Calculated properties

crystal & space group & system & theory & remark & formation energy [eV/atom] & measured \\
\hline
orthorhombic O$_6$SnSrZr$_2$ & Pmm2, #25 & - & PBEsol & - & -3.11 & - \\
trigonal NiPdRuSi$_6$ & P3m1, #156 & - & r2SCAN & doubtful: it includes the strain energy of another functional's geometry & -0.27 & - \\
SnZrS2Te2 & P-6m2 & - & optB88-vdW & - & -0.55 & - \\
Er2PrCo2Ge2 & Pbcm & - & PBE & - & -0.57 & - \\
monoclinic Al$_3$MoTi$_4$ & Cm, #8 & - & r2SCAN & - & -0.28 & - \\
Mn2Co4GeSb & R-3m & - & PBE & doubtful: it includes the strain energy of another functional's geometry & -0.10 & - \\
PtAgCuAl & Pmmm & - & AM05 & - & -0.37 & - \\
SnGeSi2O8 & P2/m & - & PBE & - & -1.99 & - \\
trigonal Au$_3$In$_4$Sn$_2$ & P$\bar{3}$m1, #164 & P$\bar{3}$m1 atomic arrangement with 33% mixed pairs & LDA & doubtful: it includes the strain energy of another functional's geometry & -0.22 & - \\
GaTaC2 & P63mc & - & r2SCAN & - & 0.14 & - \\
tetragonal AsLiMn & P4/nmm, #129 & - & PBEsol & - & -0.37 & - \\
orthorhombic BiCa$_2$NbO$_6$ & Amm2, #38 & - & AM05 & - & -2.42 & - \\
tetragonal C$_4$MgOs$_2$Ta & P4mm, #99 & - & PBE & - & 0.49 & - \\
trigonal C$_6$GeSi$_5$ & P3m1, #156 & - & r2SCAN & doubtful: it includes the strain energy of another functional's geometry & -0.24 & - \\
monoclinic ordered Hf$_{0.5}$Zr$_{0.5}$N & C2/m, #12 & - & optB88-vdW & doubtful: it includes the strain energy of another functional's geometry & -2.16 & - \\
hexagonal AgInSn$_2$ & P$\bar{6}$m2, #187 & - & MACE-MPA-0 (machine-learned potential) & - & 0.06 & - \\
hexagonal Co$_6$MoNb & P$\bar{6}$m2, #187 & - & SevenNet-0 (machine-learned potential) & - & -0.14 & - \\
orthorhombic Si$_4$Ti$_3$W & Pmm2, #25 & - & PET-MAD-S 1.6 (machine-learned potential) & - & -0.35 & - \\
cubic Ca$_2$KO$_6$Os & Fm$\bar{3}$m, #225 & - & rVV10 & - & -1.79 & - \\
Zr2Al3C4 & P63/mmc & - & PET-OMAD-S (machine-learned potential) & - & -0.52 & - \\
HfZr3O8 & I-42m & - & r2SCAN & doubtful: it includes the strain energy of another functional's geometry & -3.80 & - \\
rhombohedral ordered Si$_{0.5}$Ge$_{0.3}$Sn$_{0.2}$ & R3m, #160 & - & rev-vdW-DF2 & doubtful: it includes the strain energy of another functional's geometry & 0.12 & - \\
beta′-MoO3 & P21/c & - & optB88-vdW & doubtful: it includes the strain energy of another functional's geometry & -2.21 & MoO3 (orthorhombic, Pnma): formation enthalpy -1.93 eV/atom (298 K) \\
rhombohedral ordered ZnS$_{0.2}$Se$_{0.4}$Te$_{0.4}$ & R3m, #160 & - & PBE & - & -0.58 & - \\
rhombohedral BiO$_6$Ru$_2$Ti & R3, #146 & - & vdW-DF-cx & doubtful: it includes the strain energy of another functional's geometry & -1.53 & - \\
Mg2HgZnS4 & Cm & - & PBEsol & - & -0.91 & - \\
rhombohedral O$_4$Sc$_2$Zn & R3m, #160 & - & SevenNet-l3i5 (machine-learned potential) & - & -2.85 & - \\
trigonal BiGeS$_7$Sb$_3$ & P3m1, #156 & - & r²SCAN+rVV10 & doubtful: it includes the strain energy of another functional's geometry & -0.31 & - \\
trigonal Se$_6$Sn$_2$Ta & P$\bar{3}$m1, #164 & - & PET-OMat-S (machine-learned potential) & doubtful: it includes the strain energy of another functional's geometry & -0.43 & - \\
Mo3ReS5Se3 & Pm, No. 6 & - & PBE+D3(BJ) & - & -0.75 & - \\
ZrSiC2 & P4/mmm & - & PW91 & - & 0.23 & - \\
SnSe2 & - & sheet & PW91 & - & -0.35 & - \\